[PBEsol (partly with r2SCAN force constants) + T-matrix and Boltzmann transport] GaInZnO4 (R3m, #160), As-for-In substitution (As_In), modeled as ordered, q = +2 defects at 1E20/cm³, no phonon scattering by electrons or holes (remark: the same calculation in r2SCAN missed its lab check on dopants that give free carriers; the defect's scattering is probably a little low; the real, disordered material conducts heat much less well): mean phonon-defect scattering rate from the force-constant change alone (0.5 THz) = 0.023 ns⁻¹, mean phonon-defect scattering rate from the force-constant change alone (1 THz) = 0.34 ns⁻¹, mean phonon-defect scattering rate from the force-constant change alone (1.5 THz) = 1.7 ns⁻¹, mean phonon-defect scattering rate from the force-constant change alone (2 THz) = 6.6 ns⁻¹
[HSE06 (partly with r2SCAN force constants) + T-matrix and Boltzmann transport] 4H-SiC (P63mc), Y on Si's site, 4H polytype, quasi-cubic (k) Si site, neutral, 1 unpaired electron, 1e20 defects/cm³ (remark: the same calculation in r2SCAN missed its lab check; leaves out scattering by the defect's spin or reorientation; rough, as its electronic state depends on the k-points): mean phonon-defect scattering rate from the force-constant change alone (2 THz) = 1.1 ns⁻¹, mean phonon-defect scattering rate from the force-constant change alone (3 THz) = 8.3 ns⁻¹, mean phonon-defect scattering rate from the force-constant change alone (4 THz) = 100 ns⁻¹, mean phonon-defect scattering rate from the force-constant change alone (6 THz) = 190 ns⁻¹, mean phonon-defect scattering rate from the force-constant change alone (8 THz) = 120 ns⁻¹, mean phonon-defect scattering rate from the force-constant change alone (12 THz) = 78 ns⁻¹
[HSE06 (partly with r2SCAN force constants) + T-matrix and Boltzmann transport] zinc-blende ZnSe (F-43m), Sb on Se's site, charge -1, no free-carrier scattering, 1e20 defects/cm³ (remark: the same calculation in r2SCAN missed its lab check on dopants that give free carriers; the defect's scattering is probably a little low; the change in the bonds probably reaches beyond the atoms calculated): mean phonon-defect scattering rate from the force-constant change alone (0.5 THz) = 0.011 ns⁻¹, mean phonon-defect scattering rate from the force-constant change alone (1 THz) = 0.24 ns⁻¹, mean phonon-defect scattering rate from the force-constant change alone (1.5 THz) = 3.5 ns⁻¹, mean phonon-defect scattering rate from the force-constant change alone (2 THz) = 31 ns⁻¹, mean phonon-defect scattering rate from the force-constant change alone (3 THz) = 29 ns⁻¹
[PBEsol (partly with r2SCAN force constants) + T-matrix and Boltzmann transport] beta-Ga2O3 (C2/m), Cd on Ga's site, octahedral Ga site, charge -1, no free-carrier scattering, 1e20 defects/cm³ (remark: the same calculation in r2SCAN missed its lab check on dopants that give free carriers; the defect's scattering is probably a little low): mean phonon-defect scattering rate from the force-constant change alone (1.5 THz) = 1.4 ns⁻¹, mean phonon-defect scattering rate from the force-constant change alone (2 THz) = 6.8 ns⁻¹, mean phonon-defect scattering rate from the force-constant change alone (3 THz) = 64 ns⁻¹, mean phonon-defect scattering rate from the force-constant change alone (4 THz) = 56 ns⁻¹, mean phonon-defect scattering rate from the force-constant change alone (6 THz) = 49 ns⁻¹
[HSE06 (partly with r2SCAN force constants) + T-matrix and Boltzmann transport] alpha-Al2O3 (R-3c, #167), Fe interstitial (Fe_i), q = +1, S = 3/2, without phonon–carrier scattering, n_def = 1×10²⁰ cm⁻³ (remark: the same calculation in r2SCAN missed its lab check on dopants that give free carriers; the defect's scattering is probably a little low; leaves out scattering by the defect's spin or reorientation): mean phonon-defect scattering rate from the force-constant change alone (2 THz) = 2.4 ns⁻¹, mean phonon-defect scattering rate from the force-constant change alone (3 THz) = 15 ns⁻¹, mean phonon-defect scattering rate from the force-constant change alone (4 THz) = 60 ns⁻¹, mean phonon-defect scattering rate from the force-constant change alone (6 THz) = 160 ns⁻¹, mean phonon-defect scattering rate from the force-constant change alone (8 THz) = 170 ns⁻¹, mean phonon-defect scattering rate from the force-constant change alone (12 THz) = 160 ns⁻¹
[r2SCAN + T-matrix and Boltzmann transport] wurtzite GaN (P63mc), Mn on Ga's site, charge +2, 2 unpaired electrons, no free-carrier scattering, 1e20 defects/cm³ (remark: this method missed its lab check on dopants that give free carriers; the defect's scattering is probably a little low; leaves out scattering by the defect's spin or reorientation; the change in the bonds probably reaches beyond the atoms calculated): mean phonon-defect scattering rate from the force-constant change alone (1 THz) = 0.012 ns⁻¹, mean phonon-defect scattering rate from the force-constant change alone (1.5 THz) = 0.073 ns⁻¹, mean phonon-defect scattering rate from the force-constant change alone (2 THz) = 0.28 ns⁻¹, mean phonon-defect scattering rate from the force-constant change alone (3 THz) = 2.1 ns⁻¹, mean phonon-defect scattering rate from the force-constant change alone (4 THz) = 13 ns⁻¹, mean phonon-defect scattering rate from the force-constant change alone (6 THz) = 50 ns⁻¹